We ran GGA-PBEsol on the (1-10) surface of Y15Ag16SbSe32 in P1 (remark: perhaps lowered by a distortion) and found that its surface energy is 0.53 J/m². When interstitial As in Al2HfO5 in Cmcm is calculated with the study of a defect (r2SCAN, against HSE06's band edges), the defect formation energy at mid-gap under the most favorable growth conditions is 3.19 eV and the interstitial formation energy at mid-gap (elemental reference) is 3.19 eV. We ran r²SCAN on the (110) facet of CaV<sub>3</sub>O<sub>6</sub> in Immm, orthorhombic (remark: on (110), next to O and V) and found that its r2SCAN final-state (FS) energy of H<sub>2</sub> split into neighbouring adsorbates is 0.73 eV. We ran r2SCAN+rVV10 on Eu3HgO in Pm-3m and found that its heat of formation is -1.50 eV per atom. When Pm<sub>15</sub>LuSe<sub>8</sub>O<sub>48</sub> in P1, triclinic is calculated with r²SCAN (remark: 4f moments left out), the magnetic moment per atom is 0.00 Bohr magnetons per atom. When the (001) facet of CeHfNi<sub>2</sub> in Amm2, orthorhombic (NM calculation) is calculated with r²SCAN, the surface energy is 1.33 J/m². When Cu<sub>2</sub>HgSnSe<sub>2</sub>S<sub>2</sub> in C2, monoclinic is calculated with HSE, the atomic volume is 23.2 Å3/atom. We ran HSE on Ca<sub>3</sub>Cu<sub>12</sub>MgSn<sub>16</sub>O<sub>48</sub> in Fmm2, orthorhombic and found that its heat of formation is -1.50 eV per atom. When the (11-23) facet of CdAl<sub>4</sub>As<sub>4</sub>S in R3m, rhombohedral is calculated with r2SCAN+rVV10 (remark: may be polar), the surface energy is 1.02 J/m². We ran the study of doping limits (r2SCAN, against HSE06's band edges) on CuPt-ordered InGaP2 in R3m and found that its E<sub>C</sub> − E<sub>F</sub> at the n-type doping limit is -0.52 eV and its lowest Fermi level attainable by p-type doping, referenced to the VBM is -0.48 eV. We ran QSGW with the vertex on Mg<sub>2</sub>Ge<sub>2</sub>As<sub>3</sub>P in C2, monoclinic and found that its quasiparticle band gap from QSGW including vertex corrections is 2.02 eV and its minimum direct band gap from QSGW with vertex corrections is 2.02 eV. We ran GGA-PBEsol on Sc<sub>5</sub>Bi<sub>4</sub>Te in I4/m, tetragonal and found that its modulus of rigidity is 35 GPa and its elastic modulus (E) is 90 GPa.